[transition-state theory on rev-vdW-DF2//r2SCAN+rVV10] amorphous SiO2 with 4.1×10¹⁴ OH/cm², HfCl4 adsorbed on a full inhibitor layer of phenol (bound by phenol + OH* → C6H5O* + H2O; 4.1 per nm²), 1.45 nm² surface unit cell, gas-phase pressure of 10 Pa (remark: not checked against measurements; one patch of a glass that a learned potential made; the slab has a lower form; with estimated vibrations): common logarithm of the fraction of sites occupied by the intact molecule at equilibrium at 250 °C, disregarding reactions = -9.0
[transition-state theory on rev-vdW-DF2//r2SCAN+rVV10] clean TiN(100) surface, bis(ethylcyclopentadienyl)ruthenium adsorbed on a full inhibitor layer of (dimethylamino)dimethyl(octyl)silane (bound by SiMe2(nOct)(NMe2) → SiC12H28N* + ½ H2; 1.1 per nm²), 1.78 nm² surface unit cell, gas-phase pressure of 10 Pa (remark: not checked against measurements; its electronic state is in doubt; with estimated vibrations): common logarithm of the fraction of sites occupied by the intact molecule at equilibrium at 250 °C, disregarding reactions = -10.0
[transition-state theory on r2SCAN+rVV10] amorphous HfO2 with 6.7×10¹⁴ OH/cm², reaction O-H* + Hf(NMe2)4 → O-Hf(NMe2)3* + HNMe2 (Hf(NMe2)4 = tetrakis(dimethylamido)hafnium) at a full inhibitor layer of 1,2-ethanedithiol (bound by ethanedithiol + OH* → C2H5S2* + H2O; 3.3 per nm²), 1.19 nm² surface unit cell, gas-phase pressure of 10 Pa (remark: not checked against measurements; a surface atom is drawn up, over an unknown barrier; from a constrained structure, not a true saddle; one patch of a glass that a learned potential made; with estimated vibrations): log10 of the net rate per site in s⁻¹ at 150 °C, for this reaction in the absence of competing ones = -14.9, log10 of the net rate per site in s⁻¹ at 250 °C, for this reaction in the absence of competing ones = -13.1, log10 of the net rate per site in s⁻¹ at 350 °C, for this reaction in the absence of competing ones = -11.9
[optB88-vdW//r2SCAN+rVV10] 0.50 ML O/W(110) in the (2×1) phase (3-fold hollow sites), tetrakis(dimethylamido)hafnium adsorbed on a full inhibitor layer of butanethiol (bound by BuSH → C4H9S* + ½ H2; 5.3 per nm²), surface cell area 1.70 nm² (remark: not checked against measurements): E_ads of the molecule (negative = bound) = -0.83 eV